GGA-PBEsol predicts that Ba3ZrSn2O9 [P-3m1, trigonal] (remark: doubtful: it includes the strain energy of another functional's geometry) has a formation energy of -2.69 eV per atom.
optB88-vdW gives NaLiAl2O4 [C222_1, orthorhombic] a formation energy of -2.91 eV per atom.